DFT results

Crystal & Space group & System & Theory & Remark & E_f [eV] \\
\hline
BaSr2ZnF8 (barium strontium zinc fluoride) & P2/m & V(F)^{×} (4-fold site), 36-atom cell, μi = μi(pure element) & AM05 & doubtful: it includes the strain energy of another functional's geometry & 5.84 \\
Mg-Sc compound Mg7Sc & Fm-3m & Mg(i)^{×}, supercell size: 64 atoms, chemical potential limit: Sc-rich & HSE & doubtful: it includes the strain energy of another functional's geometry & 1.58 \\
Sc5BiTe4 & Immm & neutral Sc vacancy (site 3 of 3), 30-atom cell, from the pure elements & LDA & doubtful: it includes the strain energy of another functional's geometry & 0.37 \\
Pt3SnS3Se5 & Pm & V(S)^{×} (next to 1 Pt and 2 Sn), 24-atom cell, μi = μi(pure element) & r2SCAN+D3(BJ) & - & 1.84 \\
Ir3Ge & I4/mcm & neutral Ge vacancy, 32-atom cell, Ir-rich & rMS-RPBEl & doubtful: it includes the strain energy of another functional's geometry & 3.12 \\
ordered In0.5Al0.5As0.25Sb0.75 & P-4m2 & V(Al)^{×}, 32-atom cell, μi = μi(pure element) & SCAN+rVV10 & doubtful: it includes the strain energy of another functional's geometry & 2.92 \\
Ta5Mo4Fe & P4/mmm & neutral Ta-on-Fe antisite, 40-atom cell, from the pure elements & GGA-PBEsol & - & 0.48 \\
Hf4Ti2Al3C3 (hafnium titanium aluminum carbide) & C2/c & Al(Ti)^{×}, 24-atom cell, μi = μi(pure element) & GGA-PBEsol & - & 2.11 \\
Ru-Co-Ni-Al compound Ru2CoNi2Al3 & R3m & Co(Ru)^{×} (8-fold site), 32-atom cell, μi = μi(pure element) & r²SCAN & - & 0.28 \\
Hf2Nb2VC5 (hafnium niobium vanadium carbide) & R-3m & v(Hf)^{×}, 40-atom cell, μi = μi(pure element) & GGA-PBEsol & - & 8.06 \\
BaSc2Se4O12 & P-1 & neutral Sc interstitial, 38-atom cell, from the pure elements & r2SCAN+D3(BJ)-ATM & doubtful: it includes the strain energy of another functional's geometry & -2.95 \\
Sc5Te2 (scandium telluride) & Cmcm & V(Te)^{×} (site 1 of 2), supercell size: 28 atoms, chemical potential limit: Sc-rich & HSE & doubtful: it includes the strain energy of another functional's geometry & 1.18 \\
BiScSb2Se6 & - & V(Sb)^{×} (6-fold site) in a sheet, 20-atom cell, μi = μi(pure element) & HSE & doubtful: it includes the strain energy of another functional's geometry & 2.82 \\
FeCo2 & P4/mmm & neutral Co-on-Fe antisite, 24-atom cell, Fe-rich & SOGGA & doubtful: it includes the strain energy of another functional's geometry & 0.30 \\
In2TiO5 (indium titanium oxide) & Cmcm & V(O)^{×} (4-fold site), 32-atom cell, μi = μi(pure element) & GGA-PBEsol & - & 3.74 \\
Nb3C2 (niobium carbide) & R-3c & V(Nb)^{×}, supercell size: 40 atoms, chemical potential limit: C-rich & MACE-MPA-0 (machine-learned potential) & - & 3.31 \\
Hf2Pt9Ga & P4/mmm & neutral Pt-on-Hf antisite, 24-atom cell, from the pure elements & r2SCAN+SOC & - & 5.15 \\
BaH4O3 & Pmc21 & O(i)^{×}, 32-atom cell, μi = μi(pure element) & GGA-PBEsol & - & 0.84 \\
Sc3AlO (scandium aluminum oxide) & Pm-3m & Al(Sc)^{×}, 40-atom cell, μi = μi(pure element) & r²SCAN & - & 1.98 \\
SrTe2 (strontium telluride) & Pnma & V(Sr)^{×}, supercell size: 24 atoms, chemical potential limit: Sr-rich & LDA & doubtful: it includes the strain energy of another functional's geometry & 5.42 \\
ordered Mg0.5Cd0.25Zn0.25Te & Amm2 & V(Te)^{×} (next to 1 Cd, 2 Mg and 1 Zn), 48-atom cell, μi = μi(pure element) & r2SCAN+SOC & doubtful: it includes the strain energy of another functional's geometry & 3.13 \\
Hf3TaSe8 (hafnium tantalum selenide) & P-3m1 & Ta(Hf)^{×} (site 2 of 2), 36-atom cell, μi = μi(pure element) & HSE06+D3(BJ) & doubtful: it includes the strain energy of another functional's geometry & 2.46 \\
Cr2Ti2NbN5 (chromium titanium niobium nitride) & I4mm & V(N)^{×} (next to 1 Cr, 4 Nb and 1 Ti), 50-atom cell, μi = μi(pure element) & GGA-PBEsol & not the ground state & 1.57 \\
SnZrCl6 & R-3 & neutral Sn-on-Zr antisite, 32-atom cell, from the pure elements & r²SCAN & doubtful: it includes the strain energy of another functional's geometry & 4.97 \\